Simulation summary

Within r2SCAN meta-GGA, Ba₂F₈Sc in No. 12 is found to have an energy offset to the valence-band maximum of the other spin channel of 0.02 eV.